Computed values

According to DFT (r2SCAN), YBeC₄ [I4₁/amd] has a net magnetic moment μ of 0.00 μ_B/atom.

At the G0W0@r2SCAN level, ordered Mg₀.₈Zn₀.₂O [C2/m] shows a smallest vertical quasi-particle gap at the G₀W₀ level with an r²SCAN reference of 7.01 eV and a difference between the direct and fundamental band gaps (G0W0 from r2SCAN) of 0.53 eV.

At the DFT (r2SCAN) level, BaNiTiSeS2 [Cmcm] (no spin) shows a rigidity modulus of 28.7 GPa and a Young's modulus E of 75.6 GPa.

At the r2SCAN+U level, LiV₄O₈ [I-4m2] (remark: the magnetic order is undecided) shows a maximum atomic magnetic moment μ_max of 1.05 Bohr magnetons, a magnetization of 0.00 T and a magnetic energy difference ΔE = E_other − E_FM (lowest-energy other order) of 0.0 meV per magnetic atom.